Calculated properties

HfZrNiSi3 (Amm2) was studied in MACE-MPA-0 (machine-learned potential), where its formation energy from the elements equals -0.53 eV atom⁻¹. Cd4HgSTe4 (R3m) was studied in r²SCAN, where its frequency of the lowest Γ-point optical mode (negative values denote imaginary frequencies) equals 17.96 cm⁻¹, its orientation-averaged phonon thermal conductivity at 300 K equals 1.545 W m⁻¹ K⁻¹, its κ_L perpendicular to c at 300 K equals 1.746 W m⁻¹ K⁻¹ and its average lattice thermal conductivity of the isotopically pure crystal at 300 K equals 1.557 W m⁻¹ K⁻¹. Ga3AlSb4 (P-43m) (pressure: 8 GPa) was studied in HSE06, where its calculated band gap E_g equals 1.29 eV. Sc2Ru2Al (Immm) was studied in TASK, where its N(E) within ~0.2 eV of E_F equals 0.555 states/eV per atom.